DSH predicts that ordered ZnS0.6Te0.4 (#5) (uniaxial [010] strain of +3%, laterally clamped) has a theoretical smallest direct gap of 2.702 eV.
PET-OMAD-S (machine-learned potential) predicts that Co1 N1 (#216) (remark: without LO-TO splitting) has a highest zone-center phonon frequency of 622 cm-1.